First-principles data

a PdCs2I2Br4(101) slab in I4/mmm (top layer I, then I, from the bulk band edges) was studied in r2SCAN+rVV10, where its EA equals 5.45 eV.
The (101) surface of BiCuOSe in P4/nmm (ending in Bi over CuO, from the bulk band edges) was studied in hybrid DFT (HSE06), where its EA equals 3.07 eV.
an AlCuTeSe(11-1) slab in Cc (top layer Te, then Al, Te and Al, from the bulk band edges) was studied in hybrid DFT (HSE06), where its EA equals 3.50 eV.
The (100) surface of TeO2 in P-1 (ending in TeO over O, from the bulk band edges) was studied in hybrid DFT (HSE06), where its EA equals 2.54 eV.
Within DFT (r2SCAN), the (100) surface of Cu3VSe4 in P-43m (ending in half a plane of Cu over 2 Se, from the bulk band edges) is found to have an EA of 3.50 eV.
The (11-20) surface of K3Na(SO4)2 in P-3m1 (ending in 2 O over K3NaS2O4, from the bulk band edges) was studied in DFT (r2SCAN), where its EA equals 0.48 eV.
a low-temperature Ag7PS6 argyrodite(111) slab (top layer 3 S, then 6 Ag, 3 Ag, 3 Ag (out of Ag3S) and 4 S, from the bulk band edges) was studied in DFT (r2SCAN), where its EA equals 4.20 eV.
Within hybrid DFT (HSE06), the (001) surface of yttrium tungsten nitride (YWN3) in P21/m (top layer N, then W, from the bulk band edges) is found to have an EA of 4.17 eV.
Within DFT (r2SCAN), the (11-1) surface of calcium magnesium selenide (CaMg5Se6) in C2/m (top layer Se, then 2 Mg, from the bulk band edges) is found to have an EA of 3.22 eV.
The (001) surface of Ca2SiO3(OH)2 in Pbca (ending in half a plane of O over H, O, Si, Ca, 2 O and H, from the bulk band edges) was studied in hybrid DFT (HSE06), where its EA equals 1.06 eV.
The (110) surface of BeGeAsP in Cc (ending in half a plane of As over Be, from the bulk band edges) was studied in hybrid DFT (HSE06), where its EA equals 3.71 eV.
Within hybrid DFT (HSE06), the (10-10) surface of yttrium manganese aluminum sulfide (Y3MnAlS7) in P63 (top layer half a plane of Mn, then S, from the bulk band edges) is found to have an EA of 2.72 eV.
a hexagonal Ga2S3(11-20) slab (top layer Ga5S9, then Ga, from the bulk band edges) was studied in DFT (r2SCAN), where its EA equals 4.26 eV.
Within hybrid DFT (HSE06), a tetragonal MgBa2Si2O7(100) slab (top layer O, then Ba, from the bulk band edges) is found to have an EA of 1.25 eV.
Within DFT (r2SCAN), the (311) surface of barium copper fluoride (Ba2CuF6) in Cmce (top layer F, then 2 F, from the bulk band edges) is found to have an EA of 4.34 eV.
an ordered GaSb0.25As0.75(110) slab in P-43m (top layer Ga2SbAs, then Ga2As2, from the bulk band edges) was studied in hybrid DFT (HSE06), where its EA equals 4.28 eV.
Within r2SCAN+rVV10, the (210) surface of strontium gallium aluminum telluride (SrGaAlTe4) in P4/nbm (top layer Te, then Sr (out of SrGaAl), Te, Te, GaAl (out of SrGaAl) and Te, from the bulk band edges) is found to have an EA of 3.42 eV.
Within r2SCAN+rVV10, the (110) surface of magnesium cadmium zinc selenide (Mg2CdZnSe4) in I-42m (top layer CdZnSe2, then Se, from the bulk band edges) is found to have an EA of 4.27 eV.
Within hybrid DFT (HSE06), a C30H26Cu3N4O10(010) slab in P-1 (top layer H (out of 4 H), then half a plane of H, C, C, half a plane of H, C, 3 H (out of 4 H) and C, from the bulk band edges) is found to have an EA of 2.83 eV.
The (10-11) surface of gadolinium scandium oxide (Gd3ScO6) in R-3 (top layer half a plane of Gd, then O, from the bulk band edges) was studied in DFT (r2SCAN), where its EA equals 0.64 eV.
The (100) surface of indium vanadium oxide (InV3O9) in C2/c (top layer half a plane of In, then O, from the bulk band edges) was studied in hybrid DFT (HSE06), where its EA equals 4.95 eV.
Within hybrid DFT (HSE06), an orthorhombic NaNH2(001) slab (top layer Na, then 2 H, from the bulk band edges) is found to have an EA of 2.44 eV.
a ScCuAs2O7(001) slab in C2 (top layer half a plane of O, then As, from the bulk band edges) was studied in hybrid DFT (HSE06), where its EA equals 5.28 eV.
a WBa4N4Cl2(001) slab in P21/m (top layer Ba, then Cl, from the bulk band edges) was studied in r2SCAN+rVV10, where its EA equals 0.35 eV.
Within DFT (r2SCAN), the (10-10) surface of potassium lithium beryllium fluoride (KLiBeF4) in P63 (top layer LiBeF2, then F, from the bulk band edges) is found to have an EA of 1.24 eV.
Within hybrid DFT (HSE06), the (100) surface of Ag5SiO4 in Pnnm (ending in 2 Ag over Ag2O, from the bulk band edges) is found to have an EA of 4.42 eV.
Within DFT (r2SCAN), the (001) surface of inverse spinel Zn2SnO4 in Imma (ending in Sn2O4 over Zn, from the bulk band edges) is found to have an EA of 4.22 eV. When Zn2SnO4 (Fd-3m) is measured, the electron affinity is 4.1 eV.
a KSb2Se4(001) slab in P-1 (top layer Sb, then Se, from the bulk band edges) was studied in r2SCAN+rVV10, where its EA equals 3.50 eV.
The (010) surface of potassium magnesium tungsten oxide (K4MgW3O12) in P-1 (top layer O, then K, from the bulk band edges) was studied in hybrid DFT (HSE06), where its EA equals 0.56 eV.
The (110) surface of mercury cadmium sulfide (Hg2CdS3) in Cmc21 (top layer HgCdS2, then Hg2S2, from the bulk band edges) was studied in hybrid DFT (HSE06), where its EA equals 5.08 eV.
Within hybrid DFT (HSE06), an YOF(100) slab in P21/c (top layer F, then Y, from the bulk band edges) is found to have an EA of 1.33 eV.
The (110) surface of Cd2SnGeP4 in I-4 (ending in P over CdSn, from the bulk band edges) was studied in hybrid DFT (HSE06), where its EA equals 4.11 eV.